Simulation summary

shorted MIM capacitor with a wurtzite Al0.67Sc0.33N(0001) dielectric and Al(111) electrodes, 8 cation planes thick, ordered alloy with zigzag chains of the rarer cation, fcc Al strained to fit the film, abrupt single-domain model, with 1/3 N removed for each outermost cation at its top interface, polarized toward the top interface
functional: PBEsol on r2SCAN+rVV10 geometries
remark: not checked against measurements; an electrode reconstructed; an electrode reconstructed in the reference capacitor; includes any change in the interface's reconstruction
energy change from the stoichiometric interface (relative to N2 at 0 K, uncorrected): 3.64 eV per N removed